Simulation summary

WVS4 (Pmmn), sheet, 2 layers | MACE-MPA-0 (machine-learned potential) (remark: doubtful: it includes the strain energy of another functional's geometry) | energy of cleavage -0.26 J m-2
rhombohedral ZnAl2S4 (zinc thioaluminate) (R3m, rhombohedral), 2D form, 1-layer-thick film | PBE+D3(BJ) | energy of cleavage 0.77 J m-2
CdCl2-type cobalt chloride, 2D form, 3 ML | rev-vdW-DF2 | energy of cleavage 0.24 J m-2
triclinic Re3Se4Cl (P-1, triclinic), 2D form, 2 ML | PET-MAD-S 1.6+D3(BJ) (machine-learned potential) | energy of cleavage 0.37 J m-2
NbSSe (R3m), sheet, 1 layer | PBE+D3(BJ) | energy of cleavage 0.56 J m-2
monoclinic ZrHfS4 (C2/m, monoclinic), 2D form, 3 ML | PET-OMAD-S+D3(BJ) (machine-learned potential) | energy of cleavage 0.72 J m-2
VGe2As (R3m), sheet, 1 layer | DFT-LDA | energy of cleavage 0.73 J m-2
monoclinic BiSb3S3Te3 (Cm, monoclinic), 2D form, 2 ML | PBE+D3(BJ) | energy of cleavage 0.47 J m-2